Calculated properties

L10 NiCu [P4/mmm], +4.5% biaxial strain in the (100) plane by DFT-r2SCAN (remark: without LO-TO splitting) → top optical phonon 241 cm⁻¹
chalcopyrite ZnSnP2 [I-42d] by PET-MAD-S 1.6 (machine-learned potential) (remark: without LO-TO splitting) → top optical phonon 340 cm⁻¹
Ga$_{3}$AsSb$_{2}$ [I$\bar{4}$m2, No. 119], in the In$_{3}$AsSb$_{2}$ lattice by DFT-PBE (remark: without LO-TO splitting) → top optical phonon 184 cm⁻¹
In2AlSb3 [Imm2], on the lattice of Ga2AlSb3 by DFT-PBEsol (remark: without LO-TO splitting) → top optical phonon 353 cm⁻¹